Cs3Mn4Co4As7 in P4/mmm was studied in r2SCAN, where its enthalpy of formation equals -0.43 eV per atom.